First-principles data

CaTiAsI in Pmm2 was studied in HSE06, where its largest atomic spin magnetic moment equals 1.312 Bohr magnetons.
rhombohedral AgLaNCl in R3m ((0001)-plane biaxial strain: +3%, cell clamped out of plane) was studied in HSE06@PBE, where its calculated minimum direct energy gap equals 3.392 eV.
monoclinic W3Mo5N8 in C2/m was studied in PET-OMat-S (machine-learned potential) (remark: without LO-TO splitting), where its maximum zone-center phonon frequency (no LO-TO splitting) equals 580 cm⁻¹.
Within PBE, InGaAl2O6 in R3 (+1.6% biaxial strain in the (0001) plane, other dimensions held) is found to have an average electron effective mass of 0.26 mₑ.
orthorhombic CsZnVF6 in Imma was studied in PBE+U, where its largest atomic spin magnetic moment equals 1.900 Bohr magnetons.
Within PBE, rhombohedral Sn2Ge2SSe3 in R-3m ((0001) plane strained biaxially by +1.6%) is found to have an elastic strain energy of 3.439 meV atom⁻¹ and a ⟨σ_∥⟩ (tension positive) of 1.373 GPa.
monoclinic Ga5AlN6 in Cm ((100) plane strained biaxially by +4.5%) was studied in PBE, where its average volume per atom equals 12 Å^3/atom.
Within rigid-ion Morse (force field), monoclinic Ge3SiO8 in C2/m (sheared by +1.5% between the [100] and [010] axes) is found to have an elastic strain energy of 1.030 meV atom⁻¹ and a shear stress of 2.409 GPa.
rock-salt ScSe was studied in PBE, where its bulk modulus B equals 82 GPa.
Within optB88-vdW, tetragonal PbSn4Se5 in I4/mmm ((001) plane strained biaxially by +0.8%) is found to have an elastic strain energy of 1.451 meV atom⁻¹ and a ⟨σ_∥⟩ (tension positive) of 0.983 GPa.
Within rigid-ion Morse (force field), trigonal Mg2ZnO3 in P-3m1 (-1% strain applied along the [0001] axis) is found to have a frequency of the lowest Γ-point optical mode (negative values denote imaginary frequencies) of 161.0 cm⁻¹.
Within rev-vdW-DF2, trigonal GeBiSb3Te7 in P3m1 (-0.8% strain applied along the [1-100] axis) is found to have an elastic strain energy of 0.415 meV atom⁻¹ and a uniaxial stress (tension positive) of -0.460 GPa.
monoclinic Sc3InN4 in C2/m ((001) plane strained biaxially by +2%) was studied in PBEsol, where its a equals 10.76 angstrom, its cell length b equals 3.267 angstrom, its c lattice constant equals 5.470 angstrom, its D_calc equals 5.369 g/cm3, its mean nearest-neighbour distance equals 2.214 angstrom and its minimum first-shell coordination distance d_min of In equals 2.285 angstrom.
Within AM05, tetragonal Zn2SSe in P-4m2 is found to have an average volume per atom of 21 Å^3/atom.
Within PBEsol, rhombohedral Y2GaInN4 in R3m is found to have a D_calc of 6.867 g/cm3, a mean nearest-neighbour distance of 2.306 angstrom, an a of 3.324 angstrom, a c lattice constant of 31.72 angstrom and a mean distance between the gallium site and the 6 closest atoms of 2.236 angstrom.
trigonal EuZn2PAs in P3m1 was studied in PBE, where its total magnetic moment per atom equals 1.4 μB per atom.
Within SCAN, Ga4P3As in Cm (-1.5% uniaxial strain along [010]) is found to have a hole conductivity effective mass (directional harmonic mean) of 0.192 mₑ.
Within rev-vdW-DF2, bcc Si in Im-3m is found to have a D(E) averaged from about 0.4 eV below to about 0.4 eV above E_F of 0.469 states/eV per atom and an energy relative to the Pm-3m phase of 202.7 meV atom⁻¹.
Within SCAN, Hf2SnO6 in P-3m1 is found to have a calculated minimum direct energy gap of 3.638 eV.
willemite-II Si3N4 ((110) plane strained biaxially by -4.5%) was studied in PBEsol, where its elastic strain energy equals 73.68 meV atom⁻¹ and its ⟨σ_∥⟩ (tension positive) equals -28.74 GPa.
Within PBEsol, monoclinic Sc4InN5 in C2/m (+2% strain applied along the [100] axis) is found to have a maximum distance from Sc to its first-shell neighbors of 2.273 angstrom and a mean lateral strain ε_lat of -0.384 %.
Within EAM (force field), NiAg2Cu4 in I4mm (-3% biaxial strain in the (001) plane) is found to have an average volume per atom of 13 Å^3/atom.
monoclinic HfSeTe in P2/m (-1.2% strain applied along the [100] axis) was studied in MACE-MPA-0+D3(BJ) (machine-learned potential), where its frequency of the lowest Γ-point optical mode (negative values denote imaginary frequencies) equals 53.21 cm⁻¹.
Within LDA (VWN), orthorhombic WMoN2 in Pmm2 is found to have a D(E) averaged from about 0.2 eV below to about 0.2 eV above E_F of 0.512 states/eV per atom and an average band velocity magnitude at E_F of 5.590 10⁵ m/s.